crystal  space group  case  theory  remark  result
Sn₃Si₄C₃  Cm  -  HSE06  -  density of states within about 0.4 eV of the Fermi energy 0.143 states/eV per atom
ZrNbW₄ intermetallic  F4̄3m  Fe atom occupying a W lattice site (Fe(W)), 1 in 16  PBEsol  -  density of states within about 0.4 eV of the Fermi energy 0.745 states/eV per atom
Ru2CuZn9  P4/mmm  neutral Ru vacancy, 48-atom cell  optPBE-vdW  -  density of states within about 0.4 eV of the Fermi energy 0.399 states/eV per atom
PdAuIn4  P4/mmm  -  r2SCAN-L  -  density of states within about 0.4 eV of the Fermi energy 0.374 states/eV per atom
PtAu intermetallic  P4/nmm  neutral missing Au atom (v(Au)), 36-atom cell  MS-PBEl  -  density of states within about 0.4 eV of the Fermi energy 0.917 states/eV per atom
güggenite (MgCu₂O₃)  -  C atom occupying an O lattice site (C(O)) (4-fold site), 1 in 24  r2SCAN  -  density of states within about 0.4 eV of the Fermi energy 0.365 states/eV per atom
LaPt6Ge3Si  P-6m2  -  BEEF-vdW  -  density of states within about 0.4 eV of the Fermi energy 0.439 states/eV per atom
Ag6InAu  P4/mmm  -  optB88-vdW  -  density of states within about 0.4 eV of the Fermi energy 0.281 states/eV per atom
La₃Ir₈In intermetallic  Cm  Ru atom occupying an Ir lattice site (Ru(Ir)) (site 2 of 4), 1 in 24  BEEF-vdW  -  density of states within about 0.4 eV of the Fermi energy 0.917 states/eV per atom
Zr₆Ru₂LiZn₃ intermetallic  I4mm  -  LDA  -  density of states within about 0.4 eV of the Fermi energy 0.654 states/eV per atom
IrCo₁₁ intermetallic  P6̄m2  Rh atom occupying a Co lattice site (Rh(Co)) (site 3 of 6), 9.09% Rh  r2SCAN  -  density of states within about 0.4 eV of the Fermi energy 0.859 states/eV per atom; spin polarization ratio near the Fermi energy -55.28 %; net spin magnetisation per cell 18.82 μ_B; maximum local spin moment 1.919 μ_B
scandium sulfide Sc₅S₇  C2/m  neutral missing Sc atom (v(Sc)) (site 1 of 3), 36-atom cell  HISS  -  density of states within about 0.4 eV of the Fermi energy 0.000 states/eV per atom
TaMo₃Se₄Te₄  P1  neutral Te on the Se site (Te(Se)) (site 2 of 4), 24-atom cell  rVV10  doubtful: it relaxed to a cell whose proportions differ from the given one's by over 8%  density of states within about 0.4 eV of the Fermi energy 0.341 states/eV per atom
CsTi5Se8  C2/m  Br substituting for Se (site 3 of 4), 1 in 16  PBEsol  -  density of states within about 0.4 eV of the Fermi energy 0.696 states/eV per atom
Ta2AgAl3  P63/mmc  neutral Al-on-Ag antisite, 36-atom cell  r2SCAN  -  density of states within about 0.4 eV of the Fermi energy 0.272 states/eV per atom
ordered Y₃In₀.₇₅Al₀.₂₅  P4/mmm  Zn atom occupying an In lattice site (Zn(In)) (site 2 of 2), 1 in 6  r2SCAN  -  density of states within about 0.4 eV of the Fermi energy 1.166 states/eV per atom